Relaxed structures from a DFT study of interstitial Co in YAl3N4 (Cm)

They can include metastable forms and reference structures, such as a clean host or a free molecule. Learned potentials proposed many of the starting structures, and made any amorphous part.

A periodic cell (Al27CoN36Y9, net moment 1 μB), relaxed in DD-RSH-CAM:
73
Lattice="0 -9.8123 0 9.1326 0 5.0285 -8.6343 -4.9061 5.0669" pbc="T T T"
N 0.148 -8.168 1.222
N 0.176 -4.942 1.229
N 0.173 -1.549 1.233
Al 1.818 -8.176 2.043
Al 1.834 -4.906 2.045
Al 1.829 -1.622 2.058
Al -1.299 -8.181 2.373
Al -1.282 -4.959 2.358
Al -1.287 -1.563 2.355
N -1.318 -3.262 3.227
N -1.186 -9.788 3.397
N 4.68 -8.173 3.415
N -1.17 -6.559 3.379
N 4.617 -4.883 3.48
N 4.651 -1.637 3.48
N 1.291 -8.175 3.915
N 7.083 -6.498 3.924
N 1.243 -4.886 3.886
N 1.245 -1.648 3.902
N -4.591 -9.809 3.958
N -4.523 -6.642 3.981
N -4.639 -3.309 4.005
Al 0.283 -3.27 4.301
Al 0.397 -9.811 4.428
Al 6.287 -8.169 4.422
Al 0.41 -6.538 4.407
Al 6.299 -1.613 4.433
Al -5.492 -8.205 4.486
Al 6.259 -4.887 4.465
Al -5.425 -11.375 4.624
Al -5.372 -5.09 4.686
Y -2.674 -9.749 5.006
Y 3.21 -8.196 5.013
Y -2.612 -6.594 5.029
Y 3.128 -4.887 5.08
Y -2.609 -3.264 5.073
Y 3.151 -1.709 5.082
N -0.416 -3.298 6.101
N -2.757 -11.366 6.339
N 3.386 -9.84 6.344
N -2.721 -4.968 6.342
N -2.583 -8.181 6.433
N 3.395 -6.561 6.356
N 3.712 -3.311 6.367
N -5.835 -11.441 6.548
N 0.077 -9.8 6.508
N -5.833 -8.174 6.502
N 6.038 -8.192 6.468
N 0.099 -6.517 6.517
N 6.122 -4.975 6.473
N 6.117 -1.573 6.454
N -5.815 -4.923 6.579
Al -1.1 -11.365 7.127
Al 5.09 -9.819 7.09
Al 5.104 -6.569 7.104
Al -0.988 -4.896 7.056
Al 5.412 -3.279 7.052
Co 0.937 -12.441 7.223
Al -0.874 -8.16 7.157
Al -4.122 -11.419 7.54
Al 1.951 -9.822 7.49
Al -4.075 -8.168 7.528
Al 1.955 -6.576 7.506
Al -4.091 -4.926 7.54
Al 2.925 -3.406 7.975
N 2.197 -11.485 8.493
N 2.03 -8.213 8.476
N 2.268 -5.046 8.579
N -1.473 -4.895 8.935
N -1.443 -8.167 9.021
Y 0.475 -11.46 9.932
Y 0.533 -4.855 9.901
Y 0.506 -8.155 10.073

A periodic cell (Al27CoN36Y9, charge -1), relaxed in DD-RSH-CAM with forces of up to 0.12 eV/Å left:
73
Lattice="0 -9.8123 0 9.1326 0 5.0285 -8.6343 -4.9061 5.0669" pbc="T T T"
Y 0.075 -3.331 0.043
N 0.071 -8.239 1.401
N 0.177 -5.014 1.352
N 0.147 -1.657 1.366
N 2.779 -9.816 2.053
Al 1.825 -5.016 2.227
Al 1.807 -1.663 2.22
N 2.784 -6.701 2.315
Al 1.652 -8.278 2.366
Al -1.373 -8.203 2.524
Al -1.329 -4.959 2.455
Al -1.359 -1.642 2.471
Al 4.641 -9.818 2.574
Al 4.713 -6.605 2.611
N -1.282 -3.305 3.418
N -1.347 -9.869 3.519
N -1.298 -6.545 3.493
N 4.859 -4.909 3.482
N 4.817 -1.689 3.478
N 4.95 -8.223 3.562
N -4.643 -9.652 3.701
N -4.665 -6.496 3.844
N -4.591 -3.257 3.792
Al -5.539 -11.295 3.893
Al -5.494 -4.848 3.887
N 1.177 -11.499 4.056
N 1.037 -8.232 4.144
N 1.187 -4.908 4.057
Al -5.554 -8.13 4.304
Al 6.503 -8.181 4.531
Al 0.286 -6.551 4.549
Al 6.447 -4.928 4.478
Al 0.307 -3.3 4.494
Al 6.408 -1.659 4.469
Al 0.248 -9.864 4.574
Y 3.164 -8.112 4.8
Y 3.223 -4.918 4.929
Y 3.203 -1.601 4.962
Y -2.721 -13.073 5.107
Y -8.336 -11.541 5.053
Y -2.911 -9.887 5.09
Y -2.808 -6.547 5.071
Y -8.485 -4.932 5.076
Co -5.36 -12.513 5.712
N 3.348 -9.707 6.204
N 3.35 -6.559 6.286
N 3.39 -3.284 6.275
N -2.59 -8.212 6.357
N -2.589 -4.928 6.421
N 6.042 -1.613 6.447
N -2.507 -11.461 6.471
N 0.041 -9.796 6.528
N 6.095 -8.145 6.483
N 0.036 -6.547 6.526
N 6.064 -4.916 6.456
N 0.023 -3.296 6.478
N -5.817 -8.226 6.608
Al 5.075 -9.704 6.945
Al 5.086 -6.566 7
Al 5.132 -3.262 6.98
Al -0.897 -8.192 7.134
Al -0.814 -11.438 7.193
Al -0.878 -4.922 7.167
Al 1.822 -9.72 7.296
Al 1.798 -3.253 7.27
Al 1.816 -6.555 7.361
Al -3.989 -8.203 7.555
N 1.92 -11.392 8.111
N 1.943 -4.875 8.283
N 1.947 -8.14 8.409
N -1.327 -8.188 9.024
N -1.226 -11.449 9.08
N -1.285 -4.945 9.057

A periodic cell (Al27CoN36Y9, charge -1, net moment 2 μB), relaxed in DD-RSH-CAM with forces of up to 0.13 eV/Å left:
73
Lattice="0 -9.8123 0 9.1326 0 5.0285 -8.6343 -4.9061 5.0669" pbc="T T T"
N 0.243 -4.949 1.348
N 0.242 -1.597 1.348
N 0.055 -8.175 1.461
N 2.781 -3.268 2.35
N 2.777 -9.698 2.439
N 2.776 -6.657 2.45
Al -1.285 -4.929 2.448
Al 1.773 -4.931 2.406
Al -1.286 -1.614 2.45
Al 1.774 -1.608 2.405
Al -1.426 -8.178 2.547
Al 1.499 -8.167 2.588
Al 4.723 -9.791 2.692
Al 4.721 -6.57 2.693
Al 4.663 -3.275 2.657
Al -5.463 -8.172 3.288
N -1.221 -3.271 3.376
N -1.392 -9.845 3.52
N -1.39 -6.509 3.52
N -4.452 -3.27 3.548
N -4.642 -9.81 3.641
N 5.005 -8.18 3.608
N -4.635 -6.537 3.639
N 4.966 -4.921 3.553
N 4.968 -1.628 3.553
Al -5.507 -11.516 3.791
Al -5.504 -4.839 3.785
N 1.068 -11.414 4.174
N 1.065 -4.938 4.175
N 0.941 -8.175 4.316
Al 6.549 -4.922 4.484
Al 0.289 -3.27 4.533
Al 6.55 -1.621 4.487
Al 0.158 -9.839 4.637
Al 6.559 -8.179 4.55
Al 0.158 -6.514 4.642
Y 3.168 -8.176 4.784
Y 3.202 -1.603 4.848
Y 3.204 -4.953 4.854
Y -2.7 -3.276 4.986
Y -8.321 -11.508 5.062
Y -2.96 -9.831 5.094
Y -8.39 -8.181 5.066
Y -2.956 -6.534 5.095
Y -8.318 -4.845 5.069
Co -5.522 -13.091 5.911
N 3.376 -9.756 6.243
N 3.397 -3.274 6.167
N 3.381 -6.609 6.251
N -2.651 -11.489 6.403
N -2.659 -8.183 6.408
N -2.648 -4.874 6.406
N 6.167 -4.916 6.389
N 6.166 -1.628 6.392
N -0.08 -9.829 6.548
N 6.095 -8.181 6.478
N -0.055 -3.271 6.465
N -0.084 -6.528 6.553
Al 5.204 -3.272 6.804
Al 5.179 -9.861 6.875
Al 5.184 -6.497 6.876
Al -0.919 -11.468 7.168
Al 1.724 -9.833 7.221
Al -0.941 -8.181 7.164
Al 1.724 -6.528 7.221
Al -0.917 -4.885 7.172
Al 1.766 -3.274 7.175
N 1.917 -11.46 8.107
N 1.917 -4.9 8.108
N 1.873 -8.179 8.183
N -1.188 -11.463 9.064
N -1.215 -8.177 9.062
N -1.183 -4.892 9.068

A periodic cell (Al27CoN36Y9, charge -1, net moment 2 μB), relaxed in DD-RSH-CAM with forces of up to 0.13 eV/Å left:
73
Lattice="0 -9.8123 0 9.1326 0 5.0285 -8.6343 -4.9061 5.0669" pbc="T T T"
N 0.242 -4.943 1.354
N 0.24 -1.586 1.352
N 0.054 -8.163 1.461
N 2.781 -3.26 2.345
N 2.779 -9.68 2.413
Al 1.77 -4.917 2.413
Al 1.777 -1.597 2.402
Al -1.425 -8.176 2.547
N 2.773 -6.632 2.483
Al -1.289 -4.926 2.453
Al -1.29 -1.612 2.451
Al 1.501 -8.132 2.585
Al 4.731 -9.784 2.693
Al 4.714 -6.563 2.691
Al 4.667 -3.269 2.656
Al -5.461 -8.194 3.317
N -1.227 -3.265 3.379
N -1.392 -9.842 3.518
N -1.393 -6.506 3.521
N -4.457 -3.294 3.547
N -4.642 -9.83 3.647
N 5.005 -8.174 3.61
N -4.637 -6.559 3.633
N 4.971 -4.912 3.554
N 4.967 -1.62 3.553
Al -5.511 -11.539 3.812
Al -5.501 -4.865 3.761
N 1.071 -11.406 4.171
N 1.056 -4.928 4.179
N 0.944 -8.169 4.313
Al 6.552 -4.92 4.485
Al 0.286 -3.262 4.533
Al 6.551 -1.619 4.485
Al 0.16 -9.831 4.635
Al 6.562 -8.177 4.551
Al 0.155 -6.51 4.642
Y 3.17 -8.182 4.788
Y 3.198 -4.95 4.84
Y 3.202 -1.613 4.853
Y -2.702 -3.272 4.987
Y -8.319 -11.5 5.061
Y -2.951 -9.826 5.098
Y -8.388 -8.172 5.07
Y -2.956 -6.534 5.094
Y -8.324 -4.838 5.066
Co -5.516 -13.163 5.9
N 3.378 -9.76 6.241
N 3.377 -6.604 6.239
N 3.393 -3.283 6.164
N -2.652 -11.485 6.407
N -2.652 -8.177 6.41
N -2.646 -4.873 6.404
N 6.164 -4.92 6.388
N 6.162 -1.637 6.389
N -0.08 -9.83 6.548
N 6.095 -8.187 6.478
N -0.059 -3.27 6.464
N -0.081 -6.525 6.552
Al 5.199 -3.281 6.804
Al 5.175 -9.871 6.877
Al 5.18 -6.508 6.868
Al -0.919 -11.467 7.171
Al 1.728 -9.837 7.218
Al -0.934 -8.178 7.165
Al 1.726 -6.536 7.219
Al -0.916 -4.885 7.172
Al 1.762 -3.279 7.17
N 1.921 -11.466 8.103
N 1.914 -4.907 8.108
N 1.881 -8.186 8.187
N -1.184 -11.46 9.067
N -1.211 -8.174 9.063
N -1.183 -4.89 9.069

A periodic cell (Al27CoN36Y9, charge +2, net moment 3 μB), relaxed in DD-RSH-CAM with forces of up to 0.18 eV/Å left:
73
Lattice="0 -9.8123 0 9.1326 0 5.0285 -8.6343 -4.9061 5.0669" pbc="T T T"
Y 0.008 -9.795 0.009
Y 0.008 -3.292 0.01
N 0.157 -1.637 1.32
N 0.187 -8.121 1.361
N 0.187 -4.966 1.362
Al 2.024 -8.322 2.029
Al 2.023 -4.761 2.03
Al 1.861 -1.635 2.07
Al -1.41 -8.244 2.434
Al -1.41 -4.846 2.435
Al -1.332 -1.638 2.437
Co 0.606 -6.543 2.541
N -1.21 -9.822 3.424
N 4.693 -8.191 3.408
N 4.693 -4.896 3.407
N -1.21 -3.267 3.424
N 4.737 -1.638 3.448
N -1.175 -6.544 3.47
N -4.636 -6.54 3.935
N 1.295 -1.633 3.933
N -4.631 -9.809 3.964
N 1.279 -8.118 3.95
N 1.278 -4.96 3.951
N -4.63 -3.27 3.964
Al -5.516 -11.446 4.441
Al -5.51 -8.171 4.442
Al 6.302 -8.18 4.438
Al -5.509 -4.909 4.441
Al 6.302 -4.9 4.438
Al 0.39 -9.816 4.456
Al 0.39 -3.264 4.456
Al 6.332 -1.634 4.481
Al 0.416 -6.539 4.813
Y -2.705 -9.81 5.047
Y 3.224 -8.177 5.038
Y -2.729 -6.543 5.04
Y 3.226 -4.909 5.039
Y -2.705 -3.276 5.046
Y 3.22 -1.635 5.035
N -2.576 -11.449 6.37
N 3.353 -9.809 6.369
N -2.54 -8.166 6.383
N 3.332 -6.543 6.377
N -2.541 -4.919 6.383
N 3.352 -3.275 6.369
N -5.836 -11.448 6.545
N 0.1 -9.806 6.501
N 6.015 -8.177 6.494
N -5.762 -8.12 6.502
N -5.761 -4.962 6.501
N 6.015 -4.905 6.494
N 0.101 -3.276 6.501
N 6.028 -1.635 6.505
N 0.107 -6.54 6.646
Al -0.875 -11.447 7.096
Al 5.045 -9.827 7.121
Al 5.041 -6.541 7.109
Al 5.044 -3.255 7.121
Al -0.871 -8.196 7.177
Al -0.872 -4.885 7.178
Al -4.013 -11.45 7.516
Al 1.883 -9.809 7.476
Al -3.983 -8.151 7.518
Al -3.983 -4.937 7.519
Al 1.883 -3.28 7.476
Al 1.913 -6.544 7.557
N 2.008 -11.45 8.453
N 1.993 -8.193 8.503
N 1.994 -4.895 8.503
N -1.419 -14.701 9.033
N -1.466 -11.445 8.974
N -1.419 -8.19 9.033
Y 0.47 -11.449 9.954

A periodic cell (Al27CoN36Y9, charge +2, net moment 3 μB), relaxed in HSE06 with forces of up to 0.13 eV/Å left:
73
Lattice="0 -9.8123 0 9.1326 0 5.0285 -8.6343 -4.9061 5.0669" pbc="T T T"
Y 0.006 -9.793 0.015
Y 0.006 -3.293 0.016
N 0.158 -1.637 1.318
N 0.189 -8.117 1.371
N 0.189 -4.97 1.371
Al 2.024 -8.308 2.03
Al 2.023 -4.776 2.032
Al 1.862 -1.636 2.074
Al -1.404 -8.233 2.439
Al -1.405 -4.852 2.44
Al -1.334 -1.637 2.437
Co 0.602 -6.543 2.541
N -1.211 -9.819 3.423
N 4.69 -8.188 3.409
N 4.689 -4.898 3.409
N -1.211 -3.266 3.423
N 4.733 -1.637 3.448
N -1.174 -6.542 3.467
N 1.275 -8.117 3.95
N -4.64 -6.541 3.936
N 1.294 -1.634 3.938
N -4.629 -9.81 3.963
N 1.274 -4.962 3.951
N -4.629 -3.271 3.963
Al -5.516 -11.447 4.434
Al -5.513 -8.175 4.444
Al 6.303 -8.178 4.441
Al -5.512 -4.907 4.443
Al 6.303 -4.904 4.44
Al 0.393 -9.814 4.457
Al 0.393 -3.268 4.457
Al 6.333 -1.635 4.482
Al 0.402 -6.54 4.797
Y -2.704 -9.807 5.047
Y 3.22 -8.18 5.037
Y -2.73 -6.542 5.038
Y 3.221 -4.905 5.038
Y -2.703 -3.279 5.047
Y 3.22 -1.637 5.037
N -2.571 -11.449 6.37
N 3.358 -9.807 6.372
N -2.544 -8.163 6.384
N 3.331 -6.543 6.377
N -2.543 -4.922 6.384
N 3.358 -3.279 6.372
N -5.825 -11.448 6.533
N 0.103 -9.805 6.496
N 6.022 -8.173 6.491
N -5.767 -8.124 6.499
N -5.766 -4.96 6.499
N 6.022 -4.91 6.491
N 0.103 -3.277 6.496
N 6.03 -1.635 6.5
N 0.105 -6.541 6.64
Al -0.867 -11.447 7.098
Al 5.055 -9.823 7.122
Al 5.042 -6.541 7.109
Al 5.055 -3.259 7.122
Al -0.87 -8.198 7.176
Al -0.869 -4.884 7.176
Al -4.014 -11.449 7.512
Al 1.879 -9.806 7.474
Al -3.99 -8.152 7.521
Al -3.99 -4.934 7.521
Al 1.88 -3.28 7.474
Al 1.907 -6.543 7.556
N 2.006 -11.449 8.447
N 1.985 -8.192 8.506
N 1.986 -4.894 8.505
N -1.419 -14.702 9.033
N -1.461 -11.446 8.975
N -1.419 -8.191 9.033
Y 0.477 -11.449 9.961

A periodic cell (Al27CoN36Y9, charge +1, net moment 2 μB), relaxed in HSE06 with forces of up to 0.16 eV/Å left:
73
Lattice="0 -9.8123 0 9.1326 0 5.0285 -8.6343 -4.9061 5.0669" pbc="T T T"
Y -0.078 -9.808 0.056
Y -0.042 -6.6 0.053
N 0.469 -8.219 1.35
N 0.156 -4.925 1.329
N 0.169 -1.65 1.358
Al 2.182 -8.182 2.027
Co -2.237 -7.429 2.105
Al 1.863 -4.909 2.07
Al 1.881 -1.659 2.1
Al -1.286 -4.882 2.462
Al -1.286 -1.672 2.492
Al -0.288 -8.363 2.962
N 4.599 -8.181 3.279
N -1.084 -6.625 3.425
N 4.722 -4.893 3.425
N 4.741 -1.663 3.405
N -1.205 -3.305 3.473
N -0.988 -9.951 3.579
N -4.654 -9.778 3.928
N -4.658 -13.065 4.01
N 1.262 -8.213 4.025
N -4.726 -6.497 3.98
N 1.279 -4.912 3.959
N 1.383 -1.731 4.006
Al 6.211 -8.173 4.324
Al 6.325 -1.632 4.439
Al -5.535 -11.413 4.486
Al -5.556 -8.162 4.482
Al -5.58 -4.88 4.527
Al 6.312 -4.901 4.453
Al 0.407 -3.292 4.509
Al 0.48 -6.479 4.63
Al 0.524 -10.004 4.718
Y -2.683 -9.798 4.955
Y -2.729 -6.539 4.968
Y 3.204 -4.826 5.002
Y -2.721 -13.063 5.074
Y -8.63 -8.185 5.067
Y 3.284 -8.164 5.085
Y 3.3 -1.682 5.052
N 5.55 -8.192 6.185
N -2.571 -8.169 6.324
N 3.16 -6.447 6.342
N -2.543 -4.937 6.334
N -2.542 -11.386 6.359
N 3.22 -9.858 6.365
N 3.346 -3.278 6.445
N -5.74 -11.385 6.505
N -5.815 -8.187 6.521
N 0.064 -6.536 6.548
N -5.731 -4.97 6.527
N 5.995 -4.894 6.544
N 0.09 -3.269 6.527
N 6.019 -1.607 6.533
N 0.098 -9.831 6.603
Al 4.943 -9.825 7.087
Al -0.897 -8.18 7.146
Al -0.878 -4.899 7.14
Al -0.875 -11.445 7.164
Al 4.783 -6.378 7.158
Al 5.048 -3.243 7.18
Al -4.018 -11.391 7.462
Al -4.028 -8.188 7.47
Al 1.787 -6.518 7.543
Al -4.006 -4.969 7.461
Al 1.855 -3.27 7.541
Al 1.832 -9.831 7.555
N 1.972 -8.169 8.489
N 1.955 -11.45 8.553
N 1.915 -4.897 8.558
N -1.476 -14.692 8.985
N -1.467 -11.461 9.011
N -1.426 -8.174 9.014

A periodic cell (Al27CoN36Y9, atomic moments summing to 1 μB), relaxed in r2SCAN:
73
Lattice="0 -9.8123 0 9.1326 0 5.0285 -8.6343 -4.9061 5.0669" pbc="T T T"
N -0.014 -8.286 1.298
N 0.017 -4.874 1.31
N 0.118 -1.666 1.391
Al 1.755 -4.92 2.012
Al 1.658 -8.304 2.08
Al 1.832 -1.677 2.099
Co 3.656 -7.212 2.17
Al -1.401 -8.219 2.48
Al -1.379 -4.899 2.492
Al -1.378 -1.663 2.477
N 4.878 -8.097 3.402
N -1.234 -6.562 3.419
N 4.727 -1.576 3.407
N -1.302 -9.847 3.485
N 4.985 -4.718 3.541
N -1.282 -3.287 3.503
N -4.685 -9.838 3.893
N 1.156 -8.224 3.942
N -4.626 -6.549 3.92
N 1.252 -4.926 3.885
N -4.686 -3.268 3.907
N 7.199 -6.481 3.969
N 1.259 -1.651 3.964
Al -5.621 -11.454 4.323
Al -5.505 -8.18 4.426
Al 0.368 -6.553 4.443
Al -5.529 -4.921 4.441
Al 6.342 -1.591 4.45
Al 0.334 -9.837 4.488
Al 0.373 -3.3 4.458
Al 6.408 -8.22 4.57
Al 6.48 -4.711 4.663
Y 3.176 -8.181 4.871
Y 3.258 -4.95 4.866
Y -8.528 -8.151 5.042
Y -2.706 -6.498 5.026
Y 3.213 -1.658 5.016
Y -2.797 -12.976 5.117
Y -8.538 -11.479 5.093
Y -2.799 -9.804 5.087
N -6.287 -11.441 6.151
N 3.391 -9.777 6.279
N 3.361 -6.564 6.267
N 3.38 -3.353 6.288
N -2.179 -11.363 6.371
N -2.527 -8.132 6.378
N -2.553 -4.857 6.372
N 0.211 -9.73 6.489
N -5.815 -8.213 6.525
N 6.014 -8.183 6.503
N 0.112 -6.515 6.475
N -5.867 -4.98 6.482
N 0.195 -3.328 6.47
N 6.011 -1.641 6.471
N 6.035 -4.891 6.553
Al -0.501 -11.427 7.087
Al 5.056 -9.815 7.08
Al -0.814 -8.139 7.117
Al 5.038 -6.549 7.082
Al -0.841 -4.883 7.104
Al 5.044 -3.286 7.103
Al 1.931 -9.757 7.409
Al 1.9 -6.54 7.411
Al 1.916 -3.345 7.407
Al -3.986 -8.124 7.513
Al -4.04 -4.883 7.468
Al -3.031 -11.254 7.948
N 1.896 -11.457 8.286
N 2.049 -8.156 8.417
N 2.02 -4.937 8.433
N -1.307 -8.056 9.021
N -1.398 -4.884 8.991
Y 0.527 -4.999 10.05
